Simulation summary

We ran HISS on K substituting for Ba in Ba2IrCuO6 (I4/m) (1 in 6) (remark: not the ground state) and found that its total spin moment per cell is 13 μB and its maximum site-projected spin moment is 1.516 μB.

When the H(i)^0 defect in CdCrF6 (R-3, No. 148) (32-atom simulation cell) is calculated with r2SCAN+rVV10, the total spin moment per cell is 9 μB and the maximum site-projected spin moment is 2.080 μB.

When the Te(Cu) defect in orthorhombic CuGeO3 (Pmma, No. 51) (substitution level 1/8) is calculated with PBEsol+D3(BJ) (remark: not the ground state; doubtful: the moment doesn't fit the electron count, so bands are partly filled on this k-mesh), the total spin moment per cell is 1.254 μB and the maximum site-projected spin moment is 0.546 μB.

We ran r²SCAN on the H(i)^0 defect in alpha-PbO2-type MnF2 (24-atom simulation cell) and found that its total spin moment per cell is 1 μB and its maximum site-projected spin moment is 4.398 μB.

When the C(N) defect (next to 4 In) in In4GaAlN6 (R3, No. 146) (substitution level 1/12) is calculated with r2SCAN+rVV10, the total spin moment per cell is 0.997 μB and the maximum site-projected spin moment is 0.404 μB.

When P substituting for Sn in Sr2SnO4 (P42/ncm) (1 in 4) is calculated with HSEsol (remark: doubtful), the total spin moment per cell is 0.500 μB and the maximum site-projected spin moment is 0.109 μB.

We ran HSE on the Cs(i)^0 defect in CsB3H3 (Fm-3m, No. 225) (28-atom simulation cell) (remark: doubtful) and found that its total spin moment per cell is 0.500 μB and its maximum site-projected spin moment is 0.016 μB.

When Ge substituting for Sb (site 1 of 4) in Al7P2AsSb4 (R3m) (1 in 16) is calculated with GGA-PBEsol (remark: doubtful: the moment doesn't fit the electron count, so bands are partly filled on this k-mesh), the total spin moment per cell is 0.506 μB and the maximum site-projected spin moment is 0.041 μB.